Calculated properties

With r2SCAN+rVV10, we obtain for the (101̄) monoclinic TlSbP₂Se₆ surface (P2₁) a surface energy per unit area of 0.21 J/m^2.
Calculations on monoclinic Zn₂₄Ga₂₄AsO₂₄N₂₃ (Cm) with HSE yield a calculated electronic band gap Eg with SOC included of 1.20 eV.
With the study of doping limits (r2SCAN, against HSE06's band edges), we obtain for double perovskite Ca₃WO₆ a p-type pinning level E_pin − E_VBM of 1.60 eV and an n-type doping limit below the CBM of 0.27 eV.
With HSE, we obtain for La3BiO6 (Ibca) a calculated direct band gap of 4.03 eV and a calculated electronic band gap Eg with SOC included of 3.66 eV.
With r2SCAN, at 300 K with vibrations, we obtain for In2TeO6 (P321) a r2SCAN volume at 300 K including vibrational effects of 12.48 Å^3/atom.
With r²SCAN, we obtain for orthorhombic CoRuO₄ (Cmmm) a G-modulus of 130 GPa and a Young's modulus (Y) of 337 GPa.
With r²SCAN, we obtain for SbAsSe3 (P21/c) a compression modulus of 14 GPa.
With r²SCAN, we obtain for the (101̄1) hexagonal LuNi₄B surface (P6/mmm) (no spin) a surface energy per unit area of 2.28 J/m^2.
Calculations on the (101) tetragonal Ca₂ZnAsN surface (P4/mmm) with r2SCAN+rVV10 yield an ionization energy of 2.99 eV.
Calculations on rhombohedral Sb₈S₃ (R3̄m) with r2SCAN+D4 yield a D_calc of 5.76 g/cm^3, a decomposition energy ΔEd (compound minus competing phases) of 62 meV/atom and a DOS at EF of 0.05 per eV per atom.
With r2SCAN with spin-orbit coupling, ΔSCF, we obtain for B1 CaS (ion: Sb3+) a Stokes shift energy of trivalent antimony of 0.88 eV.
With r2SCAN+rVV10, we obtain for monoclinic InTe₂Se (P2₁/m) a D_calc of 6.27 g/cm^3, a decomposition energy ΔEd (compound minus competing phases) of 85 meV/atom, a cohesive energy per atom of 2.88 eV per atom and a DOS at EF of 0.18 per eV per atom.
Calculations on the (210) tetragonal Hf₂Cu₂In surface (P4₂/mnm) with r²SCAN yield a surface energy per unit area of 1.89 J/m^2.
With r²SCAN, we obtain for cubic Co₁₇Ni₁₂ (I4̄3m) an E_f of 0.08 eV per atom.
Calculations on Ni2InSbO6 (R3) with r²SCAN yield a cell volume per atom of 11.0 Å^3/atom.
Calculations on the (010) monoclinic Mg₁₂HgZn₂₃O₃₆ surface (Cm) with r²SCAN yield a surface energy per unit area of 1.21 J/m^2.
Calculations on rhombohedral Tm₂N (R3̄m) with r²SCAN yield a G-modulus of 43 GPa and a Young's modulus (Y) of 110 GPa.
Calculations on the (43̄1̄1) rhombohedral Lu₃Pt₄ surface (R3̄) with r2SCAN+rVV10 yield an electron work function of 3.88 eV.
Calculations on orthorhombic TiTa₄W₃ (Pmmm) with r²SCAN yield a G-modulus of 79 GPa and a Young's modulus (Y) of 212 GPa.
With r2SCAN+D4, we obtain for the (001) tetragonal Zr₂GeAsTe₂ surface (P4̄m2) an electron work function of 4.56 eV.
With r2SCAN+rVV10, we obtain for rhombohedral Sb₈Te₃ (R3̄m) a D_calc of 6.48 g/cm^3, a decomposition energy ΔEd (compound minus competing phases) of 4 meV/atom, a cohesive energy per atom of 2.77 eV per atom and a DOS at EF of 0.06 per eV per atom.
With r²SCAN, we obtain for Pd4Ag3 (Immm) a compression modulus of 146 GPa.
With r2SCAN+rVV10, we obtain for the (100) orthorhombic Mg₄ZnSe₅ surface (Cmc2₁) a surface energy per unit area of 0.53 J/m^2.
Calculations on the Fᵢ defect in rhombohedral HgGaSbTe (R3m) with the study of a defect (r2SCAN+rVV10, against HSE06's band edges) yield a mid-gap defect formation energy in the most favourable chemical-potential limit of 1.36 eV and a ΔEf of the interstitial (EF at mid-gap, μ of the pure element) of -2.42 eV.